DFT results

We ran PET-OMat-S (machine-learned potential) on orthorhombic Al3PSb2 (space group No. 44) (+1.5% isotropic strain within the (001) plane) and found that its ΔE vs. the undeformed cell is 3.302 meV per atom and its mean in-plane stress (negative in compression) is 1.290 GPa. We ran PBEsol on rhombohedral HgSc4As4Se (space group No. 160) ([11-20] axis strained uniaxially by +1.5%) and found that its ΔE vs. the undeformed cell is 0.324 meV per atom and its σ_uniaxial (tensile > 0) is 0.234 GPa. We ran EAM (force field) on tetragonal intermetallic Ni7Al (space group No. 139) (-0.75% isotropic strain within the (100) plane) and found that its ΔE vs. the undeformed cell is 0.661 meV per atom and its mean in-plane stress (negative in compression) is -1.295 GPa. We ran GFN1-xTB (tight binding) on monoclinic Pb3CdSe4 (lead cadmium selenide) (space group No. 12) (-2.25% isotropic strain within the (010) plane) and found that its ΔE vs. the undeformed cell is 9.522 meV per atom and its mean in-plane stress (negative in compression) is -2.737 GPa. We ran r2SCAN on orthorhombic ZnGeN2 (+2.25% biaxial strain in (001), no Poisson relaxation) and found that its ΔE vs. the undeformed cell is 15.54 meV per atom and its mean in-plane stress (negative in compression) is 9.260 GPa. When monoclinic CsKIn2O2 (cesium potassium indium oxide) (space group No. 8) (under +3.6% shear between [001] and [010]) is calculated with PBEsol, the ΔE vs. the undeformed cell is 1.724 meV per atom and the shear stress τ is 0.613 GPa. When chalcopyrite MgSiAs2 (space group I-42d) (+0.8% biaxial strain in the (100) plane) is calculated with PET-OMAD-S+D3(BJ) (machine-learned potential), the ΔE vs. the undeformed cell is 0.750 meV per atom and the mean in-plane stress (negative in compression) is 0.638 GPa. We ran PET-OMat-S (machine-learned potential) on monoclinic PbCdSn2Te4 (lead cadmium tin telluride) (space group No. 10) ([001] axis strained uniaxially by -1.6%) and found that its ΔE vs. the undeformed cell is 0.965 meV per atom and its σ_uniaxial (tensile > 0) is -0.593 GPa. We ran r2SCAN on tetragonal Cs2PoBrCl5 (space group No. 107) (+3% isotropic strain within the (100) plane) and found that its ΔE vs. the undeformed cell is 3.950 meV per atom and its mean in-plane stress (negative in compression) is 0.576 GPa. When monoclinic BaAl2O4 (barium aluminum oxide) (space group No. 5) (uniaxial ε_[001] = -3.6%, ε⊥ = 0) is calculated with PET-OMat-S (machine-learned potential), the ΔE vs. the undeformed cell is 12.98 meV per atom and the σ_uniaxial (tensile > 0) is -5.691 GPa. When Al2B4N3P3 (space group C222) (+3% uniaxial strain along [100]) is calculated with PET-OMat-S (machine-learned potential), the ΔE vs. the undeformed cell is 9.064 meV per atom and the σ_uniaxial (tensile > 0) is 9.601 GPa. We ran r2SCAN+D3(BJ) on monoclinic Cu2Sc2STe3 (space group No. 5) (+0.5% isotropic strain within the (100) plane) and found that its ΔE vs. the undeformed cell is 0.346 meV per atom and its mean in-plane stress (negative in compression) is 0.485 GPa. When monoclinic CsKAg2ZrS4 (space group No. 3) (+2.4% isotropic strain within the (010) plane) is calculated with r2SCAN, the ΔE vs. the undeformed cell is 5.127 meV per atom and the mean in-plane stress (negative in compression) is 1.145 GPa. We ran PBEsol on zinc-blende GaN (space group No. 216) (+3% isotropic strain within the (110) plane) and found that its ΔE vs. the undeformed cell is 23.70 meV per atom and its mean in-plane stress (negative in compression) is 11.30 GPa. We ran PET-OMat-S (machine-learned potential) on tetragonal Sr2CaGaN3 (strontium calcium gallium nitride) (space group No. 123) (under +5.4% shear between [110] and [001]) and found that its ΔE vs. the undeformed cell is 5.870 meV per atom and its shear stress τ is 1.806 GPa. When AgHg2GaTe4 (space group I-42m) (+1.2% biaxial strain in the (001) plane) is calculated with PBEsol, the ΔE vs. the undeformed cell is 1.166 meV per atom and the mean in-plane stress (negative in compression) is 0.494 GPa. When rhombohedral LuInSe2 (lutetium indium selenide) (space group No. 160) (+1% isotropic strain within the (0001) plane) is calculated with PBEsol, the ΔE vs. the undeformed cell is 1.244 meV per atom and the mean in-plane stress (negative in compression) is 0.748 GPa. When wurtzite CdTe (space group P63mc) (+1% uniaxial strain along [0001]) is calculated with LDA, the ΔE vs. the undeformed cell is 0.377 meV per atom and the σ_uniaxial (tensile > 0) is 0.595 GPa. When trigonal BaIrRhO6 (barium iridium rhodium oxide) (space group No. 149) (uniaxial ε_[0001] = +1%, ε⊥ = 0) is calculated with SevenNet-0 (machine-learned potential), the ΔE vs. the undeformed cell is 0.448 meV per atom and the σ_uniaxial (tensile > 0) is 0.939 GPa. When orthorhombic SnPb3STeSe2 (space group No. 25) ([100] axis strained uniaxially by -1%) is calculated with r2SCAN, the ΔE vs. the undeformed cell is 0.540 meV per atom and the σ_uniaxial (tensile > 0) is -0.569 GPa. We ran WC on rhombohedral RbBrF6 (space group No. 166) (-1.5% isotropic strain within the (10-10) plane) and found that its ΔE vs. the undeformed cell is 0.851 meV per atom and its mean in-plane stress (negative in compression) is -0.533 GPa. When trigonal Al2BP2As (space group No. 156) (-0.5% isotropic strain within the (0001) plane) is calculated with r2SCAN, the ΔE vs. the undeformed cell is 0.627 meV per atom and the mean in-plane stress (negative in compression) is -1.064 GPa. When Ruddlesden–Popper Sr3Ti2O7 (+1.6% biaxial strain in (001), no Poisson relaxation) is calculated with MACE-MPA-0 (machine-learned potential), the ΔE vs. the undeformed cell is 6.651 meV per atom and the mean in-plane stress (negative in compression) is 4.796 GPa. We ran PET-MAD-S 1.6 (machine-learned potential) on trigonal GeSn6C (space group No. 156) (+1.2% isotropic strain within the (0001) plane) and found that its ΔE vs. the undeformed cell is 1.962 meV per atom and its mean in-plane stress (negative in compression) is 0.907 GPa.